SrIrPdIn₂ in P4/nmm by DFT-r2SCAN → Ir quadrupolar coupling magnitude 164 MHz, highest ν_NQR(Ir) 82.1 MHz
K₂OsO₂Cl₄ in I4/mmm by DFT-r2SCAN → Os quadrupolar coupling magnitude 1475 MHz, highest ν_NQR(Os) 738 MHz
Sr₂AuF₆ in Cmce by DFT-r2SCAN → Au quadrupolar coupling magnitude 27.4 MHz, highest ν_NQR(Au) 14.4 MHz
SrAu2 in I41/amd by DFT-r2SCAN → Au quadrupolar coupling magnitude 402 MHz, highest ν_NQR(Au) 213 MHz
CaHfTaIr2 in I-4m2 by DFT-r2SCAN → Hf quadrupolar coupling magnitude 2246 MHz, highest ν_NQR(Hf) 481 MHz
Zr₃Ir₂AuAl₃ in P6̄2m by DFT-r2SCAN → Ir quadrupolar coupling magnitude 909 MHz, highest ν_NQR(Ir) 455 MHz, EFG tensor eigenvalue V_zz for Au 24.7 ×10²¹ V/m², asymmetry parameter of the electric field gradient at Au 0.00, Au quadrupolar coupling magnitude 326 MHz, highest ν_NQR(Au) 163 MHz
Zr₆IrZn in R3̄ by DFT-r2SCAN → Ir quadrupolar coupling magnitude 100 MHz, highest ν_NQR(Ir) 50.0 MHz
Ba2Pd4AuSn3 in P-4m2 by DFT-r2SCAN → Au quadrupolar coupling magnitude 174 MHz, highest ν_NQR(Au) 87.0 MHz
Ca₄RuIr₂ in C2/m by DFT-r2SCAN → Ir quadrupolar coupling magnitude 219 MHz, highest ν_NQR(Ir) 109 MHz
BaSr₂Pt₇B₂ in R3̄m by DFT-r2SCAN → B quadrupolar coupling magnitude 0.056 MHz, highest ν_NQR(B) 0.028 MHz
Ba₂AuIn₃Sn₄ in P4̄m2 by DFT-r2SCAN → Au quadrupolar coupling magnitude 69.9 MHz, highest ν_NQR(Au) 34.9 MHz
CaHgTi₂O₆ in C2/c by DFT-r2SCAN → Hg quadrupolar coupling magnitude 459 MHz, highest ν_NQR(Hg) 230 MHz
Ti₃Ir₂Au in P4/mmm by DFT-r2SCAN → Au quadrupolar coupling magnitude 47.9 MHz, highest ν_NQR(Au) 24.0 MHz
SrIr3B2 in P6/mmm by DFT-r2SCAN → Ir quadrupolar coupling magnitude 163 MHz, highest ν_NQR(Ir) 83.0 MHz, EFG tensor eigenvalue V_zz for B 0.23 ×10²¹ V/m², B quadrupolar coupling magnitude 0.230 MHz, highest ν_NQR(B) 0.115 MHz
Hf₃NiRhAuAl₃ in P6̄ by DFT-r2SCAN → Au quadrupolar coupling magnitude 288 MHz, highest ν_NQR(Au) 144 MHz
La₂GdMg₃Pt₂Au in Amm2 by DFT-r2SCAN → Au quadrupolar coupling magnitude 93.0 MHz, highest ν_NQR(Au) 46.8 MHz